DFT results

[LAK on r2SCAN geometries] amorphous InGaZnO4, In atom (bonded to 5 O and 1 H; to 5 O without the defect; 2.08 Å from the defect) at interstitial H (charge -1; as H on metal; nearest metals Zn at 1.8 Å, Ga at 1.8 Å, In at 2.1 Å, In at 2.7 Å and Zn at 3.1 Å) (remark: such values missed their lab check, which had only other elements; a learned potential made the glass; usually not the lowest form at this charge): ¹¹⁵In NQCC (C_Q) = 268 MHz